DFT results

| Compound | Symmetry | System | Theory | Remark | Result |
|---|---|---|---|---|---|
| InGaZnO₄ (amorphous, surface OH: 6.9 nm⁻²) | - | band of the scissor of CH2 bonded to C and N (mixed with the antisymmetric deformation of CH3 bonded to C; 2 modes per cell) at the reacting site before the step O-SiH2(NEt2)* + H2O → O-SiH2(OH)* + HNEt2 (earlier: SiH2(NEt2)2 binds at O-H and loses NEt2 as HNEt2), 1.2 nm² cell | rev-vdW-DF2 | not checked against measurements; one small patch, and a learned potential made the glass | IR intensity per cell from the dynamic dipole normal to the surface 6.8 km/mol |
| hexagonal La2O3 | P-3m1 | Hf on La's site next to interstitial O, charge 0, spin 1/2, about Cs symmetry, nucleus: O with 1 O at 2.13 Å and 5 La at 2.42 to 2.97 Å, with the most spin | r²SCAN on HSE06 geometries | this charge is never the stable one; in a test radical the isotropic part was over 25% off the all-electron value | ¹⁷O isotropic hyperfine coupling constant -118 MHz; ¹⁷O anisotropic hfi parameter (A∥ − a)/2 -73.3 MHz |
| a-HfO₂ functionalized with OH at 6.7 groups/nm² | - | N atom (in C12H33HfN4; bonded to H, 2 C and Hf) of reacted Hf(NEtMe)4 (turned into C12H33HfN4 (with H from the slab, on O)), coverage 0.42 per nm² | r²SCAN+rVV10 | one small patch, and a learned potential made the glass; other products may be lower | N–H bond length 1.02 Å; shortest N–C bond length 1.47 Å; distance from N to its farthest bonded C neighbor 1.48 Å; N–Hf bond length 2.59 Å; height above the topmost non-hydrogen atom of the adsorbate-free surface 0.4 Å |
| reaction Al(CH3CH(CH2)CH3)2* + Ni(tmeda)Cl2* → Al(CH3CH(CH2)CH3)2Cl* + Ni(tmeda)Cl* on Al-terminated NiAl(100) | - | tmeda: tetramethylethylenediamine | rev-vdW-DF2 | this method puts whole depositions too far uphill | ΔE_r (each adsorbed species calculated separately) -0.10 eV |